DFT results

DFT (PBE) predicts that BaPtSn (P$\bar{6}$m2, #187) (remark: doubtful) has a mean magnitude of the group velocity on the Fermi surface of 4.029 10⁵ m/s.
DFT (PBEsol) gives MgSnSb2 (R3m) a mean magnitude of the group velocity on the Fermi surface of 3.651 10⁵ m/s.
PW91 gives hcp lanthanum metal (P6$_{3}$/mmc, #194) (remark: doubtful) a mean magnitude of the group velocity on the Fermi surface of 3.338 10⁵ m/s.
DFT (PBEsol) gives AgGaSn (I4mm, #107) (-1% isotropic strain within the (001) plane) (remark: doubtful) a mean magnitude of the group velocity on the Fermi surface of 10.83 10⁵ m/s and an E$_{strain}$ of 1.150 meV/atom.
revPBE predicts that NaTiNBr (R3m, #160) has a mean magnitude of the group velocity on the Fermi surface of 1.659 10⁵ m/s and a largest atomic spin magnetic moment of 0.920 Bohr magnetons.
DFT-LDA gives SnSiPAs (R3m, #160) a mean magnitude of the group velocity on the Fermi surface of 10.71 10⁵ m/s.
MS2 predicts that AuCu I (remark: doubtful) has a mean magnitude of the group velocity on the Fermi surface of 9.394 10⁵ m/s.
DFT (PBE) gives InGaNSb (P3m1, #156) (+3% isotropic strain within the (0001) plane) (remark: doubtful) a mean magnitude of the group velocity on the Fermi surface of 4.256 10⁵ m/s and an E$_{strain}$ of 14.87 meV/atom.
PBEsol+SOC gives HfMoN2 (P-6m2) (remark: doubtful) a mean magnitude of the group velocity on the Fermi surface of 2.787 10⁵ m/s.
DFT (r2SCAN) predicts that HgSb$_{3}$ (I4/mmm, #139) (constrained to the HgBi$_{3}$ lattice) has a mean magnitude of the group velocity on the Fermi surface of 10.07 10⁵ m/s.
DFT (PBEsol) predicts that InSnTe$_{2}$ (P4/mmm, #123) (-1% isotropic strain within the (001) plane) has a mean magnitude of the group velocity on the Fermi surface of 6.123 10⁵ m/s, an E$_{strain}$ of 1.739 meV/atom and an avg. in-plane stress (+ = tension) of -0.857 GPa.
DFT (PBE) gives anti-NiAs-type niobium mononitride (remark: doubtful) a mean magnitude of the group velocity on the Fermi surface of 4.556 10⁵ m/s.